* AgCdInCl6 [P-31c]: r²SCAN+rVV10 average QTAIM charge of Ag 0.67 e, average QTAIM charge of Cd 1.22 e, average QTAIM charge of In 1.74 e, average QTAIM charge of Cl -0.61 e
* Pb5Ga2Cl12 [C2/m]: r²SCAN+rVV10 convex hull distance ΔE_hull 111 meV/atom, E_coh 3.21 eV atom⁻¹, mass density 5.01 g/cm^3, formation energy with SOC -1.160 eV atom⁻¹